Simulation summary

Task: estimate the r2SCAN + spin-orbit coupling result for electrons in rhombohedral Ba₂NCl (space group #166) (remark: The undoped crystal's own electrons and holes change the coefficient by 10 μV/K or more up to 10¹⁸ per cm³ at 900 K, and the second set's often at heavier doping and lower temperature too. Those values hang on the gap, and on giving electrons and holes the same relaxation time. r2SCAN usually makes a gap too narrow. HSE06 gives these bands a gap of 1.88 eV).
Answer: Seebeck coefficient at 600 K (doping 1e+18 per cm³) -621 μV/K, Seebeck coefficient at 600 K (doping 1e+19 per cm³) -423 μV/K, Seebeck coefficient at 600 K (doping 1e+20 per cm³) -231 μV/K and Seebeck coefficient at 600 K (doping 1e+21 per cm³) -79 μV/K

Task: estimate the HSE06 + spin-orbit coupling result for holes in Ag2HgSiSe3S (space group Cm).
Answer: Seebeck coefficient at 600 K (doping 1e+18 per cm³) 635 μV/K, Seebeck coefficient at 600 K (doping 1e+19 per cm³) 438 μV/K, Seebeck coefficient at 600 K (doping 1e+20 per cm³) 251 μV/K and Seebeck coefficient at 600 K (doping 1e+21 per cm³) 106 μV/K

Task: estimate the HSE06 + spin-orbit coupling result for holes in tetragonal Cs₃PdH₅ (space group #127).
Answer: Seebeck coefficient at 600 K (doping 1e+18 per cm³) 547 μV/K, Seebeck coefficient at 600 K (doping 1e+19 per cm³) 351 μV/K, Seebeck coefficient at 600 K (doping 1e+20 per cm³) 167 μV/K and Seebeck coefficient at 600 K (doping 1e+21 per cm³) 59 μV/K

Q: What does HSE06 + spin-orbit coupling give for holes in PtAs2 (space group Pa-3)?
A: The Seebeck coefficient at 600 K (doping 1e+18 per cm³) is 601 μV/K, the Seebeck coefficient at 600 K (doping 1e+19 per cm³) is 417 μV/K, the Seebeck coefficient at 600 K (doping 1e+20 per cm³) is 227 μV/K and the Seebeck coefficient at 600 K (doping 1e+21 per cm³) is 89 μV/K.

Task: estimate the HSE06 + spin-orbit coupling result for holes in trigonal BaSr₂Sb₂ (space group #164).
Answer: Seebeck coefficient at 600 K (doping 1e+18 per cm³) 612 μV/K, Seebeck coefficient at 600 K (doping 1e+19 per cm³) 415 μV/K, Seebeck coefficient at 600 K (doping 1e+20 per cm³) 232 μV/K and Seebeck coefficient at 600 K (doping 1e+21 per cm³) 105 μV/K

Q: What does r2SCAN + spin-orbit coupling give for electrons in benitoite-type BaSi₄O₉?
A: The Seebeck coefficient at 600 K (doping 1e+18 per cm³) is -528 μV/K, the Seebeck coefficient at 600 K (doping 1e+19 per cm³) is -332 μV/K, the Seebeck coefficient at 600 K (doping 1e+20 per cm³) is -152 μV/K and the Seebeck coefficient at 600 K (doping 1e+21 per cm³) is -61 μV/K.

Task: estimate the r2SCAN + spin-orbit coupling result for holes in monoclinic Sr₂SnSbP (space group #11) (remark: The undoped crystal's own electrons and holes change the coefficient by 10 μV/K or more up to 10¹⁸ per cm³ at 600 K and up to 10¹⁹ at 900 K, and the second set's often at heavier doping and lower temperature too. Those values, of which some even have their sign reversed, hang on the gap, and on giving electrons and holes the same relaxation time. r2SCAN usually makes a gap too narrow. HSE06 gives these bands a gap of 0.83 eV).
Answer: Seebeck coefficient at 600 K (doping 1e+18 per cm³) 545 μV/K, Seebeck coefficient at 600 K (doping 1e+19 per cm³) 466 μV/K, Seebeck coefficient at 600 K (doping 1e+20 per cm³) 268 μV/K and Seebeck coefficient at 600 K (doping 1e+21 per cm³) 69 μV/K

Task: estimate the r2SCAN + spin-orbit coupling result for holes in monoclinic YCu₂ScTe₄ (space group #10) (remark: The undoped crystal's own electrons and holes change the coefficient by 10 μV/K or more up to 10¹⁸ per cm³ at 300 K, up to 10¹⁹ at 600 K and up to 10²⁰ at 900 K, and the second set's often at heavier doping and lower temperature too. Those values hang on the gap, and on giving electrons and holes the same relaxation time. r2SCAN usually makes a gap too narrow. HSE06 gives these bands a gap of 0.49 eV).
Answer: Seebeck coefficient at 600 K (doping 1e+18 per cm³) 67 μV/K, Seebeck coefficient at 600 K (doping 1e+19 per cm³) 196 μV/K and Seebeck coefficient at 600 K (doping 1e+20 per cm³) 136 μV/K